Calculated properties

DFT-PBEsol predicts that the (110) surface of Mn2ZnAl (P4/mmm) (5.8 Å film) has an average DOS within approximately ±0.2 eV of the Fermi level of 0.815 states/eV per atom, a spin polarization near the Fermi level of -32.44 % and a largest on-site spin moment of 3.093 μ_B.
PBE+D3(BJ) gives the (110) surface of SnSiO4 (I41/amd) (4.6 Å film) (remark: doubtful: it includes the strain energy of another functional's geometry) a γ_surf of 1.3 J/m^2.
DFT (LDA) predicts that AgBiOCl2 (Cmcm, orthorhombic) (remark: doubtful: differences from other cells or methods may come from unequal k-meshes, smearings or other settings) has a conduction-band effective mass of 0.41 m0.
r2SCAN+D4 gives a sheet of In2SeS (P-3m1) (2 layers) a valence band maximum below the vacuum level of 6.0 eV.